gaseous CoCp(OH2)⁻ (doublet, rearranged, anion of: aqua(cyclopentadienyl)cobalt) was studied in ωB97X-D3(BJ), where its energy of zero-point vibrations equals 2.836 eV.
Si on Ga's site next to a vacancy of Ga in InGaZnO4 [P2/m] (Ga and Zn ordered in rows, charge -1, spin 1/2, about C1 symmetry, nucleus: In with 6 O at 2.09 to 2.29 Å, 4.83 Å from the atom with the most spin) was studied in r2SCAN on HSE06 geometries (remark: this charge is never the stable one), where its e²Qq/h of ¹¹⁵In equals 209 MHz and its N↑ − N↓ in the atom's Voronoi cell equals 0.000 electrons.
Within rev-vdW-DF2, the reaction Ru(tmm)(CO)3* → Ru(CO)3* + tmm* on Ru(0001) precovered with 7.5 H per nm² (1.59 nm² cell, tmm: trimethylenemethane) (remark: this method missed its lab check on clean surfaces' barriers; DFT didn't follow the whole path; the clean surface's value is doubtful) is found to have a transition-state energy relative to that on the clean surface, both referenced to the gas phase of 0.28 eV.
Within HSE06 on r2SCAN+rVV10 geometries, Pca2₁ ZrO2 with 6.25% Y on cation sites, compensated by vacancies on 1.56% of O sites ((001) thin film, in-plane biaxial strain +2%, one Zr30Y2O63 quasirandom supercell, homogeneous ferroelectric switching along the polar/spacer layer-exchange path) (remark: not checked against measurements; the path passes a structure below both polar states; the band's highest image may be no saddle; may be too low, as this method's own top may lie elsewhere) is found to have a polarisation switching barrier of 4.2 meV per formula unit.
the Σ31 (7-32)[11-2] symmetric tilt grain boundary in diamond-cubic Si was studied in r²SCAN (remark: not checked against measurements; may depend on the cell's size), where its work of separation relative to the crystal's relaxed free surfaces equals 2.43 J/m2.
Within HSE06 + transition-state theory with r2SCAN prefactors, H interstitial defect in amorphous In2O3 (180-atom model no. 5) (remark: a learned potential made the glass; the activation energy is too high, to judge by measurements) is found to have an Ea from an Arrhenius fit of the defect diffusivity over 100–400 °C, charge state +1 of 1.32 eV and a log10 of the pre-exponential factor of the diffusion coefficient in cm²/s, q = +1, from 100 to 400 °C of -0.9.
the silyl-transfer reaction SiBr4 + SiH4 → SiH3SiBr3 + HBr in the gas phase was studied in transition-state theory with Eckart tunneling on PBE0-D3(BJ)//ωB97X-D3(BJ) (remark: not checked against measurements), where its log10 k at 100 °C (high-pressure limit, k in cm³ molecule⁻¹ s⁻¹) equals -43.8, its log10 k at 200 °C (high-pressure limit, k in cm³ molecule⁻¹ s⁻¹) equals -37.2, its log10 k at 300 °C (high-pressure limit, k in cm³ molecule⁻¹ s⁻¹) equals -32.8 and its log10 k at 400 °C (high-pressure limit, k in cm³ molecule⁻¹ s⁻¹) equals -29.7.
The etch step (*CH2)(*O)2SiF + HF(g) + H2O(g) → (*O)2SiF2 + *CH3 + H2O(g) (HF breaking the Si-C back bond, with H2O as the proton's relay; CH2 in place of one of the site's O neighbours) on hydroxylated α-cristobalite SiO2(101) surface with a single-silanol density of 4.9 OH/nm² (lateral cell area of 1.63 nm²) was studied in r2SCAN+rVV10, where its bond distance of the new Si–F bond in the final state equals 1.58 Å and its bond distance of the new C–H bond in the final state equals 1.08 Å.
the reaction C2H5* → C2H4* + H* on Al-terminated θ-CuAl2(001) precovered with 4.1 C2H5 per nm² (simulation cell of 1.46 nm² in the surface plane) was studied in RPBE//rev-vdW-DF2 (remark: the surface itself rearranges), where its activation barrier relative to the adsorbed reactant equals 1.46 eV, its reverse reaction barrier with respect to separately adsorbed products equals 1.07 eV and its transition-state energy relative to that on the clean surface, both referenced to the gas phase equals 0.59 eV.
Rh migration by the vacancy mechanism in Rh [Fm-3m] (path: a nearest-neighbour hop) was studied in RPBE, where its migration energy barrier equals 1.73 eV.
Within HSE06, chlorine interstitial defect in amorphous In-Ga-Zn oxide of metal composition In:Ga:Zn = 2:2:1 (averaged across sites, EF at the CBM, relative to half the Cl2 energy) (remark: a learned potential made the glass; not checked against measurements) is found to have a defect formation energy E^f[X^q] for q = -1 of -0.57 eV.
Within PBE0-D3(BJ)//ωB97X-D3(BJ), the product complex for the gas-phase protonolysis reaction RuOF4 + N2H4 → RuO(NH2NH)F3 + HF (2S+1 = 1) (remark: not checked against measurements; spin-contaminated) is found to have an enthalpy at 298 K with respect to the infinitely separated reactants of -187.3 kJ mol⁻¹.
Within HSE06 ΔSCF on r2SCAN+rVV10 geometries, an I atom (in HfI3; bonded to Hf; one of 3 alike) of reacted HfI4 (split into HfI3 (on N) and I (on Si)) on amorphous Si3N4 with areal densities of 4.3 × 10¹⁴ NH2/cm² and 4.3 × 10¹⁴ NH/cm² (adsorbate coverage of 0.86 per nm²) (remark: its lab check passed, but had no case like this; one small patch, and a learned potential made the glass; the surface is metastable, as it has a lower form; other products may be lower) is found to have an I 3d5/2 binding energy (referenced to the vacuum level of the adsorbate-free surface, calibrated to one measured line) of 622.45 eV.
the ligand-exchange pathway from CuCl + SiH2Cl2 to CuH + SiHCl3 in the gas phase was studied in ωB97X-D3(BJ), where its molar reaction entropy ΔrS at T = 298 K and p = 1 bar equals -13.9 J/(mol K) and its ZPE correction to ΔH_rxn equals -7.9 kJ mol⁻¹.
The reaction O-H* + Hf(MeCp)2Me2 → O-Hf(MeCp)2Me* + CH4 (Hf(MeCp)2Me2 = dimethylbis(methylcyclopentadienyl)hafnium) at a full inhibitor layer of acetic acid (bound by AcOH + OH* → C2H3O2* + H2O; 6.7 per nm²), less one molecule per cell, on amorphous HfO2 film surface with an areal OH density of 6.7/nm² (1.19 nm² periodic slab, gas held at 10 Pa) was studied in transition-state theory on ωB97M-V//r2SCAN+rVV10 (remark: not checked against measurements; a surface atom is drawn up, over an unknown barrier; one patch of a glass that a learned potential made; with estimated vibrations), where its Arrhenius desorption energy E_des of the gaseous product, T = 250 °C equals 0.01 eV and its log10(k_des/s⁻¹) of the gaseous product at 250 °C equals 12.8.
Within r2SCAN + defect scattering theory, off-center H on the Mo site in cubic Mo3Si [Pm-3n] (remark: not checked against measurements) is found to have a residual resistivity per atomic percent in the dilute limit of 19.4 μΩ cm per at.%.
A Ga atom (bonded to 4 O; 3.79 Å from the defect) at an O vacancy holding one H (charge +1; as H on metal; the missing O was bonded to 3 In and 1 Ga; nearest metals Ga at 1.8 Å, In at 2.3 Å, In at 2.4 Å, Ga at 3.2 Å and In at 3.3 Å) in amorphous In-Ga-O with In:Ga = 1:1 was studied in LAK on r2SCAN geometries (remark: such values missed their lab check; a learned potential made the glass), where its ⁷¹Ga quadrupole coupling constant (C_Q) equals 29.7 MHz.
a free-standing (110) film of 6 cation layers cut from tetragonal (P42/nmc) ZrO2 (indexed on a 3.6 × 3.6 × 5.2 Å cell, with 2 HCl taken up on each face per 26 Å² cell) was studied in HSE06 on r2SCAN+rVV10 geometries (remark: not checked against measurements; it may have no barrier to the lower form; sensitive to the arrangement of H; only metastable; the k-mesh can miss a band edge), where its EA (bulk band edge, mean of both faces) equals 4.04 eV.
Ta in place of one Mo atom 4.6 Å below the Mo/Si-terminated tetragonal MoSi2(110) surface was studied in RPBE on rescaled rev-vdW-DF2 geometries (remark: the same calculation in rev-vdW-DF2 missed its lab check on pure metals), where its substitutional formation energy E_form (Ta supplied by solid tantalum, Mo removed to solid molybdenum) equals 0.45 eV.
A pair made of Zn on the Ga site and a Ga vacancy defect (Zn_Ga–Vac_Ga) in monoclinic Ga2O3 (in the energetically most favorable arrangement on its migration route) was studied in PBEsol (remark: the pair may not be bound; a rival form or path lies close; not checked against measurements), where its lowest diagonal component of the elastic dipole tensor in its principal axes, for charge state -4 and a Fermi level at the valence band edge (positive if it swells the crystal) equals 1.9 eV, its intermediate principal double-force moment of the defect (elastic dipole, positive = expansive), charge -4, Fermi level at the top of the valence band equals 10.5 eV and its P_max(q = -4, EF = E_VBM), largest eigenvalue of the elastic dipole tensor (positive = expansion) equals 14.6 eV.
Within r2SCAN-D4/SMD//B3LYP-D4, the reaction of Zr(OH)3(OZr(OH)3) with H3PO4 in water to give Zr(OH)3(OP(O)(OH)2) and Zr(OH)4 (non-ionized species at 1 mol·L⁻¹ in pure water, solvent not modeled explicitly) (remark: checked against only a few measurements) is found to have a reaction Gibbs energy ΔrG at 25 °C of -15.9 kJ mol⁻¹.
Within transition-state theory on optB88-vdW//r2SCAN+rVV10, tricarbonyl(trimethylenemethane)ruthenium adsorbed on a full inhibitor layer of pyridine (bound by pyridine → C5H4N* + ½ H2; 4.7 per nm²), less one molecule per cell, on clean tungsten (110) surface (lateral cell area: 1.48 nm²) (remark: not checked against measurements; with estimated vibrations) is found to have an activation energy for molecular desorption from the Arrhenius equation at 250 °C of 0.64 eV, a 150 °C rate constant for desorption as the intact molecule, as log10(k/s⁻¹) of 9.9, a 250 °C rate constant for desorption as the intact molecule, as log10(k/s⁻¹) of 11.4 and a 350 °C rate constant for desorption as the intact molecule, as log10(k/s⁻¹) of 12.3.
An O atom (neighbours Ga at 1.83 Å (which has 3 O), Zn at 1.93 Å (4 O), Zn at 1.99 Å (5 O); 2.6 Å from the defect) at an O vacancy holding one H (charge -1; as H on metal; the missing O was bonded to 2 In and 1 Ga; nearest metals In at 1.9 Å, Ga at 2.1 Å, In at 2.3 Å, Zn at 2.7 Å and Zn at 3.2 Å) in amorphous In-Ga-Zn-O (In:Ga:Zn = 2:1:1) was studied in LAK ΔSCF on r2SCAN geometries (remark: not checked against measurements; a learned potential made the glass; it may ionize in a larger cell; metals trap two of the electrons, and in HSE06 such forms are almost never as stable as charge +1; without the cell's charged background, about 0.2 eV higher per unit of positive charge), where its O 1s BE shift vs. mean O BE of the defect-free film equals -0.25 eV.
Within optB88-vdW//r2SCAN+rVV10, WCl5 adsorbed on bare Cu(111) (0.88 nm² cell) (remark: not checked against measurements) is found to have a molecular adsorption energy (negative if bound) of -1.93 eV.